DFT results

We ran RPBE on r2SCAN geometries on Ni_{i} in tetragonal W2N (ditungsten nitride) in I4_1/amd (remark: not checked against measurements; the host's order may not be its lowest; a lower, disordered structure isn't counted) and found that its solution energy (against bulk Ni) is 2.89 eV.